Calculated properties

We ran TASK on r2SCAN geometries on F-43m BAs with [Mg_B] = 2.3×10²¹ cm⁻³ (6.25% of B sites) (neutral dopants in a periodic supercell, undoped r2SCAN lattice parameters, without SOC) (remark: the same calculation in HSE06 missed its lab check) and found that its calculated change in the band gap on doping (between the host-like band edges) is -0.230 eV.

When an O atom (bonded to 3 Ga; 2.63 Å from the defect) at interstitial H (charge -1; as H on metal; nearest metals Zn at 1.6 Å, Ga at 1.8 Å, Ga at 2.4 Å, Ga at 2.8 Å and Ga at 2.9 Å) in amorphous In-Ga-Zn oxide (In:Ga:Zn = 1:4:1) is calculated with r2SCAN (remark: such values missed their lab check; a learned potential made the glass; usually not the lowest form at this charge; includes a lasting rearrangement of the glass), the quadrupole coupling C_Q of ¹⁷O is 6.42 MHz and the field-gradient asymmetry η is 0.43.

We ran rev-vdW-DF2 on the reaction Ti(C6H6)2(g) + 3/2 SiH3Cl(g) → TiSi(s) + 2 C6H6(g) + 1/2 SiHCl3(g) + 2 H2(g) (remark: this method missed its lab check, putting depositions too far uphill) and found that its electronic reaction energy is -1.72 eV, its reaction free energy with each gas at 1 bar (200 °C) is -2.80 eV, its reaction free energy with each gas at 1 bar (300 °C) is -3.01 eV and its reaction free energy with each gas at 1 bar (400 °C) is -3.23 eV.

When an ordered monolayer of the phosphonic acid C12H27O3P (R-PO(OH)2 → RPO3* + H2, R = dodecyl) on bare Ir(111) (5.24 molecules per nm², 1 per cell) is calculated with optB88-vdW on rev-vdW-DF2 geometries (remark: this kind of calculation missed its lab check; such changes were mostly too negative; noisy by about 0.05 eV), the change in work function on coating is -1.99 eV.

We ran transition-state theory on HSE06-D3(BJ)//r2SCAN+rVV10 with a CCSD(T) cluster correction on the etch step (*NH)Si(CH3)3 + HF(g) → *NH2 + SiF(CH3)3(g) (HF breaking the last Si-N back bond) on (101) surface of α-cristobalite SiO2 with a single-silanol density of 4.9 nm⁻² (simulation box with 1.63 nm² in-plane area) (remark: r2SCAN+rVV10 missed its lab check on barriers; a higher saddle may lie on the way; the saddle covers only a later part of the step) and found that its log10 of the rate of crossing the barrier in s⁻¹ (from the gas at 1 Torr, per free site, 25 °C) is 1.7, its log10 of the rate of crossing the barrier in s⁻¹ (from the gas at 1 Torr, per free site, 250 °C) is 1.6 and its log10 of the rate of crossing the barrier in s⁻¹ (from the gas at 1 Torr, per free site, 600 °C) is 1.5.

When vacancy-mediated Bi diffusion in cubic W [Pm-3n] (on the W sublattice, in a pair with one W vacancy) is calculated with optB86b-vdW on r2SCAN geometries (remark: the same calculation in r2SCAN missed its lab check on differences between solutes), the activation energy of diffusion with equilibrium vacancies is 5.57 eV and the activation energy of diffusion at a fixed vacancy concentration is 1.97 eV.

We ran r2SCAN on a Zn atom (bonded to 4 O; 3.64 Å from the defect) at an O vacancy holding one H (charge +1; as H on metal; the missing O was bonded to 1 Ga and 3 Zn; nearest metals Zn at 1.7 Å, Zn at 2.0 Å, Ga at 2.1 Å, Zn at 2.9 Å and Ga at 3.4 Å) in gallium zinc oxide (amorphous, 1 Ga per 1 Zn) (remark: not checked against measurements; a learned potential made the glass; without the cell's charged background, about 0.2 eV higher per unit of positive charge; with the core hole its sign may differ) and found that its initial-state Zn 1s binding-energy shift (relative to its element's mean in the defect-free film) is -0.06 eV and its initial-state Zn 1s binding-energy shift (relative to the same atom without the defect) is 0.05 eV.

We ran DD-PBE0 on HSE06 geometries on the complex formed by P replacing C and vanadium replacing Si in 4H-SiC [P6_3mc] (4H polytype, charge +1, spin 1/2, on the quasi-cubic site of C and the quasi-cubic site of Si, about Cs symmetry, nucleus: V with 4 C at 1.89 to 2.40 Å, 1 P at 2.31 Å and 1 Si at 2.63 Å, part of the defect and with the most spin) (remark: not checked against measurements) and found that its quadrupole coupling eQVzz/h of ⁵¹V is 5.36 MHz.

We ran LAK on r2SCAN geometries on an In atom (bonded to 6 O at 2.13 to 2.23 Å) in amorphous In-Zn oxide (In:Zn = 1:2) (defect-free, quenched sample 7) (remark: such values missed their lab check, which had only other elements; a learned potential made the glass) and found that its quadrupole coupling C_Q of ¹¹⁵In is 79 MHz.

We ran RPBE//rev-vdW-DF2 on the reaction AlH(CH3)2* → AlH(CH3)* + CH3* on Al/Rh-terminated RhAl(110) precovered with 3.0 PF3 per nm² (1.01 nm² cell) (remark: a bond is so stretched that an adsorbate may be little more than its pieces; the layer rearranges into a higher form than its reference, and a lower one may exist) and found that its reverse activation barrier from the separately adsorbed products is 0.82 eV.

We ran HSE06 on Ga on Al's site next to interstitial N in wurtzite AlN [P63mc] (charge +1, spin 1, about Cs symmetry, nucleus: Ga with 4 N at 1.89 to 1.96 Å, part of the defect, 1.96 Å from the atom with the most spin) and found that its quadrupole coupling eQVzz/h of ⁶⁹Ga is 47.7 MHz, its field-gradient asymmetry η is 0.28, its net spin on the atom (in its Voronoi cell) is 0.030 electrons, its net s spin on the atom (in its PAW sphere) is 0.005 electrons, its net p spin on the atom (in its PAW sphere) is 0.024 electrons and its net d spin on the atom (in its PAW sphere) is 0.014 electrons.

We ran DD-r2SCAN on a Cd–Cd defect pair (Cd_{Ga}–Cd_{Ga}) in GaN (ground-state configuration in each charge state) (remark: the spin is unsure; not checked against measurements) and found that its lowest principal value of the elastic dipole (positive if it expands the crystal) (charge +1, Fermi level at the valence band top) is 19.1 eV, its middle principal value of the elastic dipole (positive if it expands the crystal) (charge +1, Fermi level at the valence band top) is 20.5 eV and its highest principal value of the elastic dipole (positive if it expands the crystal) (charge +1, Fermi level at the valence band top) is 28.8 eV.

When an O vacancy near the interface of amorphous La2O3 on amorphous SiO2 (1.8 Å into the amorphous La2O3 from interface 1, at a site bonded to 4 La) is calculated with HSE06 (remark: one site in one model), the net spin moment (charge state 0) is 0.00 μB and the shortest distance across the vacancy, La-La (charge state 0) is 4.00 Å.

We ran r2SCAN ΔSCF on an O atom (neighbours Ga at 1.89 Å (which has 4 O), Ga at 1.92 Å (4 O), Zn at 2.10 Å (4 O); 1.84 Å from the defect) at an O vacancy holding one H (charge +1; as H on metal; the missing O was bonded to 2 Ga and 1 Zn; nearest metals Ga at 1.7 Å, Zn at 2.2 Å, Ga at 2.2 Å, Zn at 2.8 Å and Ga at 3.2 Å) in amorphous In-Ga-Zn oxide (In:Ga:Zn = 2:3:1) (remark: not checked against measurements; a learned potential made the glass; includes a lasting rearrangement of the glass; without the cell's charged background, about 0.2 eV higher per unit of positive charge) and found that its core-level O 1s binding-energy shift (relative to its element's mean in the defect-free film) is 0.85 eV.

When aluminum-doped diamond (Fd-3m, 0.781% of C sites substituted, 1.4×10²¹ cm⁻³) (neutral dopants in a periodic supercell, undoped r2SCAN lattice parameters, without SOC) is calculated with HSE06 on r2SCAN geometries (remark: not checked against measurements), the calculated band gap of the undoped host is 5.295 eV.

We ran rev-vdW-DF2 on r2SCAN+rVV10 geometries on one Pb atom on a free-standing pristine MoSe2 monolayer with the trigonal prismatic 1H structure (remark: the same calculation in r2SCAN+rVV10 missed its lab check) and found that its binding energy (at its deepest site, against the free atom, positive if bound) is 1.08 eV and its energy relative to the free atom (at the transition state for passing through) is 4.30 eV.

When an ordered monolayer of the thiol C8H18S (R-SH → RS* + H*, R = octyl, H* on a surface anion) on hexagonal La2O3, clean (0001) surface (2-molecule cell, 2.99 molecules/nm²) is calculated with rev-vdW-DF2 (remark: includes a rearrangement of the surface), the number of gauche bonds in the tails is 0 per cell, the mean number of bonds to the surface is 3 per molecule and the mean bond length from the molecule's S to the surface's La is 3.10 Å.

When an O atom (bonded to 4 In; to 3 In without the defect; 3.32 Å from the defect) at an O vacancy holding one H (charge -1; as H on metal; the missing O was bonded to 4 In; nearest metals In at 1.6 Å, In at 2.0 Å, In at 2.3 Å, In at 2.7 Å and In at 3.8 Å) in amorphous phase of In-Ga-Zn-O with 4:1:1 cation stoichiometry is calculated with LAK on r2SCAN geometries (remark: such values missed their lab check; a learned potential made the glass; it may ionize in a larger cell; metals trap two of the electrons, and in HSE06 such forms are almost never as stable as charge +1), the quadrupole coupling C_Q of ¹⁷O is 2.36 MHz.

We ran ωB97M(2) with measured sublimation enthalpies and rev-vdW-DF2's formation energy of the solid on the reaction of gaseous TiI4 with 10 SiH2I2(g) to give solid TiSi2, 8 SiHI3(g) and 6 H2(g) (remark: the same calculation in ωB97M-V missed its lab check) and found that its reaction enthalpy at 298 K is -0.53 eV.

When a substitutional Gd dopant in cubic C [Fd-3m] (1 × 10²⁰ cm⁻³ neutral defects, each with 1 unpaired spin) is calculated with r2SCAN + T-matrix and Boltzmann transport (remark: this method missed its lab check; leaves out scattering by the defect's spin or reorientation; the force constants are rough; its structure depends on the supercell's size), the lattice thermal conductivity at 300 K (with only the defect's mass change) is 503 W/(m K) and the lattice thermal conductivity at 300 K (with only the defect's force-constant change) is 410 W/(m K).

When a C–H defect pair (C_{Ge}–H_{i}) in Ge (at the measured lattice, charge 0, C3v symmetry, local vibrational mode: the 3rd highest of 4, 2-fold degenerate) is calculated with HSE06, the harmonic wavenumber (64-site cell, one k-point) is 564 cm-1.

When the etch reaction CrF3(s) + 3 Hacac(g) → Cr(acac)3(g) + 3 HF(g) of CrF3 bulk [R-3c] is calculated with rev-vdW-DF2//r2SCAN+rVV10 (remark: only r2SCAN+rVV10 has a lab check's verdict), the overall reaction energy per atom removed is 0.81 eV.

When a Ge dangling bond (backed by two Ge and one Si) near the interface of SiO2 on relaxed Si0.25Ge0.75(001) (0.5 Å into the Si0.25Ge0.75 from interface 2, total charge 0, reaction: Ge• + HCl → Ge-Cl + H) is calculated with RPBE (remark: one path at one site in one model; not checked against measurements), the energy of the initial state relative to the neutral dangling bond alone and HCl in the gas is 0.42 eV, the energy of the final state relative to the neutral dangling bond alone and HCl in the gas is 1.80 eV and the reaction energy from separated reactants to separated products is 1.55 eV.

We ran PBEsol (partly with r2SCAN force constants) + T-matrix and Boltzmann transport on As replacing O in baddeleyite-type HfO2 (O_3c site, defect charge +1, As relaxed to an interstitial-like position next to the vacated site, n_def = 1×10²⁰ cm⁻³, without scattering by free carriers, averaged over x, y and z) (remark: the same calculation in r2SCAN missed its lab check on dopants that give free carriers; the defect's scattering is probably a little low; the host's anharmonic force constants fit less well than usual) and found that its reduction of the lattice thermal conductivity at 300 K is 31 % and its added thermal resistivity at 300 K is 35 m K/kW.